At the optB88-vdW level, Si_Ge^× (site 2 of 3) in ordered Ge1.5Si1.5N4 [Cc] (28-atom cell, μ_i = μ_i(pure element)) (remark: doubtful: it includes the strain energy of another functional's geometry) shows a defect formation energy of -2.54 eV. According to DFT-PBE, Al_Mg^× in spinel magnesium thioaluminate (28-atom cell, μ_i = μ_i(pure element)) (remark: doubtful: it includes the strain energy of another functional's geometry) has a defect formation energy of 1.71 eV. At the DFT-PBEsol level, a neutral Al vacancy in wurtzite AlN [P63mc] (36-atom cell, Al-rich) shows a defect formation energy of 9.57 eV. At the DFT-PBEsol level, V_O^× (site 5 of 6) in La3YO6 [P3m1] (40-atom cell, μ_i = μ_i(pure element)) shows a defect formation energy of 6.47 eV. According to DFT-PBEsol, V_Cu^× in dilithium cuprate (Li2CuO2) [Immm] (25-atom cell, μ_i = μ_i(pure element)) (remark: doubtful) has a defect formation energy of 1.20 eV. According to DFT-PBEsol, Pt_Rh^× in RhPt [R-3m] (supercell of 32 atoms, under platinum-rich conditions) has a defect formation energy of -0.04 eV. According to DFT-PBEsol, Zn_Cd^× in ordered Cd0.25Zn0.75O [P3m1] (32-atom cell, μ_i = μ_i(pure element)) has a defect formation energy of -1.09 eV. According to SevenNet-0 (machine-learned potential), a neutral Hf-on-Zr antisite in HfZrO4 [Pmmn] (48-atom cell, from the pure elements) has a defect formation energy of -0.62 eV.